First-principles data

Compound  Symmetry  Case  Functional  Remark  Result  measured
orthorhombic RuCoNi₂  No. 44  -  PET-OMat-S (machine-learned potential)  -  volume 12 Å³/atom  -
rhombohedral ZrHfO₄  No. 166  -  optB86b-vdW  -  formation energy -3.7 eV/atom  -
rhombohedral In₄AlP₄Sb  No. 160  +1% uniaxial strain along [0001], other dimensions held  mBEEF  -  energy relative to the unstrained cell 0.904 meV/atom; uniaxial stress, positive in tension 1.241 GPa  -
orthorhombic plumbous oxide  -  +1.6% uniaxial strain along [001], other dimensions held  rev-vdW-DF2  -  computed band gap 2.0 eV  unstrained PbO (massicot (β), Pbcm): band gap 2.8 eV (approximate value)
orthorhombic PtNi₆AgAl₈  No. 65  -  GGA-PBEsol  -  lattice constant a 5.754 Å; lattice constant b 24.35 Å; lattice constant c 2.863 Å; density 7.211 g/cm³; mean distance to the nearest neighbour 2.504 Å  -
hexagonal BaLiBi  No. 194  +5.4% shear strain between [0001] and [1-100]  HSE  doubtful  mean electron effective mass 0.34 m_e  -
rhombohedral In₄PSb₃  No. 160  -  PET-OMat-S (machine-learned potential)  -  lowest optical phonon at the zone centre (negative if imaginary) 22.91 cm⁻¹  -
rhombohedral Nb₇Co₆  No. 166  +0.5% uniaxial strain along [11-20]  r²SCAN  -  lattice constant a 4.955 Å; lattice constant c 25.80 Å; density 9.088 g/cm³; mean distance to the nearest neighbour 2.528 Å; shortest distance from Nb to its first shell of neighbours 2.499 Å; longest distance from Nb to its first shell of neighbours 3.154 Å  -